low quartz (silica), H_i–Sn_Si center, spin magnetic moments of 0 and 1 μB in charge states +1 and 0, respectively | DD-r²SCAN (remark: such values missed their lab check) | energy released on relaxing charge state +1 from the equilibrium geometry of charge state 0 to its own 2.38 eV | energy released on relaxing charge state 0 from the equilibrium geometry of charge state +1 to its own 2.23 eV
monoclinic HfO2(-111) hydroxylated to 2.3 bridged and 2.3 terminal OH groups/nm², surface Hf atom (bonded to 6 O, and to N of the adsorbate; 1.5 Å below the adsorbate-free surface's top heavy atom; one of 2 alike) beside intact adsorbed Al(NMe2)3, θ = 0.76 nm⁻² | PBEsol ΔSCF on r²SCAN+rVV10 geometries (remark: its lab check passed, but had no case like this; less sure, as electrons probably drifted into a level that the hole pulls down; less sure for a transition metal in a compound) | Hf 4f7/2 relative binding energy (substrate line set to zero) 0.03 eV